First-principles data

## In₃AlNP₃ (space group No. 156)
DFT (PBEsol) results
elastic constant C44: 28.88 GPa
Poisson's ratio (Hill average): 0.313
Vickers hardness (empirical estimate): 5.154 GPa
longitudinal speed of sound in a polycrystal: 5.208 km/s
transverse speed of sound in a polycrystal: 2.718 km/s
elastic Debye temperature: 325.6 K

## PtCdIn intermetallic (space group No. 129)
PET-OMat-S (machine-learned potential) results
elastic constant C44: 12.75 GPa
Poisson's ratio (Hill average): 0.419
longitudinal speed of sound in a polycrystal: 3.142 km/s
transverse speed of sound in a polycrystal: 1.174 km/s
elastic Debye temperature: 140.4 K